We ran r2SCAN meta-GGA on TlVPS₅ (space group C2/m) and found that its n-type DOS effective mass is 7.3 m_e, its effective density of states in the conduction band at 300 K is 5e+20 cm⁻³, its energy offset of the next same-spin conduction band is 0.22 eV, its opposite-spin CB edge relative to the overall CB minimum is 0.72 eV, its hole effective mass mh* is 2.3 m_e and its hole DOS mass mdh is 2.0 m_e.

We ran r2SCAN meta-GGA on Ir₄PdB₄ (space group P-1) and found that its 45 component of the elastic stiffness tensor in Voigt notation is 13.0 GPa, its 46 component of the elastic stiffness tensor in Voigt notation is -3.5 GPa and its 56 component of the elastic stiffness tensor in Voigt notation is 37.9 GPa.

We ran r2SCAN meta-GGA on Sr₃Ge₄Si₂ (space group C2/m) and found that its imaginary part of the interband dielectric function at 3 eV is 11 and its imaginary part of the interband dielectric function at 5 eV is 7.5.

We ran r2SCAN+rVV10 on LaSb (space group P4/mmm) and found that its absolute value of the nuclear quadrupole coupling constant of antimony is 354 MHz and its max. NQR freq. (Sb) is 106 MHz.